Computed values

Sr3V2O8 (R-3m), (10-11) surface by r²SCAN → VBM depth below vacuum 5.0 eV
K2TlAsTe3 (P213), (100) surface by r2SCAN+rVV10 → VBM depth below vacuum 4.3 eV
GdNbO4 (C2/c), (010) surface by r²SCAN → VBM depth below vacuum 7.6 eV
CaGa2O4 (100) surface (P2_12_12_1, orthorhombic) by GGA-PBEsol → VBM depth below vacuum 5.7 eV
TmSiO (0001) surface (R-3m, rhombohedral) by r²SCAN (remark: 4f levels left out) → VBM depth below vacuum 3.3 eV
Sr3(AsO4)2 (0001) surface (R-3m, rhombohedral) by r²SCAN → VBM depth below vacuum 4.9 eV
CsCuGeSe3 (100) surface (P42_12, tetragonal) by r²SCAN → VBM depth below vacuum 4.8 eV
Ta2SiTe4 (010) surface (P-1, triclinic) by r2SCAN+rVV10 → VBM depth below vacuum 4.4 eV
MgSi(BO3)2 (10-14) surface (R-3, rhombohedral) by r²SCAN → VBM depth below vacuum 7.6 eV
Hg2WO4 (010) surface (C2/c, monoclinic) by r2SCAN+U → VBM depth below vacuum 7.1 eV
BaLaY3Si3O13 (20-1) surface (P2_1, monoclinic) by r²SCAN → VBM depth below vacuum 5.2 eV
Y2Sc2Te3Se2S2 (011) surface (P-1, triclinic) by r²SCAN → VBM depth below vacuum 5.6 eV
CaLaCoN2 (210) surface (Pnma, orthorhombic) by r²SCAN → VBM depth below vacuum 3.1 eV
orthorhombic RuTe2 (101) surface by r²SCAN → VBM depth below vacuum 4.8 eV
Rb2HfO3 (Pnma), (010) surface by r²SCAN → VBM depth below vacuum 3.8 eV
MgSb2 (110) surface (I4_122, tetragonal) by r2SCAN+rVV10 → VBM depth below vacuum 4.6 eV